Simulation summary

| formula | space group | system | functional | remark | result |
|---|---|---|---|---|---|
| BaPbTi<sub>2</sub>O<sub>6</sub> | Pmm2 | - | GGA-PBEsol | - | crystal density 7.037 g cm⁻³; average nearest-neighbor distance 2.043 Å; lattice parameter a 3.933 Å; lattice parameter b 7.850 Å; unit-cell parameter c 4.099 Å; mean bond length between the Ti site and its 6 nearest neighbours 2.002 Å |
| RhNiCuAl<sub>3</sub> | Amm2 | - | GGA-PBEsol | - | V/N 12.7 Å3/atom |
| Cd<sub>3</sub>H<sub>4</sub>O<sub>5</sub> | P-3m1 | - | MACE-MPA-0+D3(BJ) (machine-learned potential) | - | K<sub>0</sub> 37 GPa |
| Ta2WMo2 | C2/m | +1.5% biaxial strain in the (001) plane | GGA-PBEsol | - | longest Mo–neighbour distance in the first coordination sphere 2.791 Å; strain perpendicular to the (001) plane -1.556 % |
| GeSi<sub>2</sub>O<sub>6</sub> | C2 | -1.2% [100] uniaxial strain | GGA-PBE | doubtful | harmonic mean of the directional hole effective masses 3.594 m_0 |
| W<sub>2</sub>MoGeSi<sub>5</sub> | Cm | +3% (001) biaxial strain | LDA | - | theoretical band gap 0.00 eV |
| AlGaHfMoO<sub>8</sub> | Cm | +2.4% (010) biaxial strain | HSE06@PBE | - | theoretical band gap 3.50 eV |
| ordered IrGe<sub>0.4</sub>Si<sub>0.6</sub> | P4/mmm | lattice fixed to that of Co<sub>5</sub>Ge<sub>2</sub>Si<sub>3</sub> | r²SCAN | - | electronic density of states near the Fermi level (within about 0.2 eV) 0.671 states/eV per atom |